optB88-vdW predicts that Sn$_2$Si$_3$Ge$_3$ in Cm (remark: doubtful: it includes the strain energy of another functional's geometry) has a mixing energy relative to SnSi$_3$ and SnGe$_3$ in the Cm structure of -0.935 meV atom⁻¹.